We ran PBEsol on ZrAu2Al2 (P4/nmm) and found that its electronic density of states near the Fermi level (within about 0.2 eV) is 0.453 states/eV per atom, its Voigt–Reuss–Hill shear modulus is 38.05 GPa, its E_VRH is 104.5 GPa, its second-order elastic constant C11 is 159.6 GPa, its second-order elastic constant C12 is 121.2 GPa and its second-order elastic constant C13 is 123.8 GPa.

When Ta2Pt (I4/mcm) is calculated with PBEsol, the electronic density of states near the Fermi level (within about 0.2 eV) is 0.708 states/eV per atom, the Voigt–Reuss–Hill shear modulus is 111.7 GPa, the E_VRH is 292.4 GPa, the second-order elastic constant C11 is 391.2 GPa, the second-order elastic constant C12 is 219.7 GPa and the second-order elastic constant C13 is 139.9 GPa.

We ran LDA on LuPtP (P-6m2) and found that its electronic density of states near the Fermi level (within about 0.2 eV) is 0.368 states/eV per atom and its ⟨vF⟩ is 5.911 10⁵ m/s.

When a (11-20)-oriented surface of trigonal ordered HfSb0.5As0.25P0.25 (P-3m1) (9.5 Å slab) is calculated with r2SCAN+D3(BJ)-ATM, the electronic density of states near the Fermi level (within about 0.2 eV) is 0.362 states/eV per atom.

We ran PBEsol on a (1 0 0)-oriented surface of triclinic Cu13Pt2 (P-1) (10.6 Å slab) and found that its electronic density of states near the Fermi level (within about 0.2 eV) is 0.367 states/eV per atom.

We ran PBEsol on Ge2Si7C (R3m) and found that its electronic density of states near the Fermi level (within about 0.2 eV) is 0.096 states/eV per atom.

We ran SOGGA on a (11-20)-oriented surface of rhombohedral AuPt2Ru (R-3m) (6.9 Å slab) and found that its electronic density of states near the Fermi level (within about 0.2 eV) is 1.455 states/eV per atom.

We ran vdW-DF3-opt2 on RhPt2Zn3 (P4/mmm) and found that its electronic density of states near the Fermi level (within about 0.2 eV) is 0.226 states/eV per atom.

When a (1 0 0)-oriented surface of tetragonal ZnAgHf (I4mm) (7.6 Å slab) is calculated with r2SCAN, the electronic density of states near the Fermi level (within about 0.2 eV) is 0.716 states/eV per atom.

When the (100) surface of LaY4As5 (C2/m) (11.9 Å film) is calculated with PBEsol, the electronic density of states near the Fermi level (within about 0.2 eV) is 0.450 states/eV per atom.

We ran LDA on the (11-20) surface of InGeTe2 (R-3m) (8.5 Å film) and found that its electronic density of states near the Fermi level (within about 0.2 eV) is 0.251 states/eV per atom.

When a (1 1 0)-oriented surface of tetragonal Cu2Pd3W (P4/mmm) (7.8 Å slab) is calculated with HSE06 (remark: doubtful), the electronic density of states near the Fermi level (within about 0.2 eV) is 0.490 states/eV per atom.